{"formula": "(2×1) reconstruction of clean Si(001)", "case": "band of the bend of SiH bonded to C and two Cl (2 modes per cell) at the reacting site after the step SiH2Cl2(g) → SiHCl2* + H* (at the two atoms of one dimer (bare Si and bare C)), computational cell 2.4 nm² in area", "xc": "r2SCAN+rVV10", "remark": "not checked against measurements; this method's intensities are noisy on Si and Ge, and weak ones by twofold or more; the product may have lower forms", "infrared intensity (per cell, field normal to the surface) [km/mol]": 16}